Within HSE06 on r2SCAN geometries, a Zn atom (with a share of the trapped electrons; neighbours O at 1.96 and 1.98 Å; nearest metal Zn at 2.35 Å; 3.87 Å from the defect) at interstitial H (charge -1; as a hydroxyl; nearest metals Zn at 2.4 Å, Zn at 2.5 Å, Zn at 2.6 Å, Zn at 2.6 Å and Zn at 2.8 Å) in amorphous Ga-Zn mixed oxide with a molar Ga-to-Zn ratio of 1:5 (remark: such values missed their lab check; a learned potential made the glass; it may ionize in a larger cell; metals trap two of the electrons, and in HSE06 such forms are almost never as stable as charge +1; includes a lasting rearrangement of the glass) is found to have a ⁶⁷Zn quadrupolar coupling constant C_Q of 43.9 MHz and an asymmetry parameter of the nuclear quadrupole interaction of 0.17.
A Zn atom (bonded to 5 O; 3.60 Å from the defect) at interstitial H (charge -1; as a hydroxyl; nearest metals Zn at 2.4 Å, Zn at 2.5 Å, In at 2.9 Å, Zn at 3.0 Å and In at 3.1 Å) in amorphous In-Zn oxide (In:Zn = 1:2) was studied in LAK on r2SCAN geometries (remark: such values missed their lab check; a learned potential made the glass; it may ionize in a larger cell; metals trap two of the electrons, and in HSE06 such forms are almost never as stable as charge +1; includes a lasting rearrangement of the glass), where its ⁶⁷Zn quadrupolar coupling constant C_Q equals -14.7 MHz.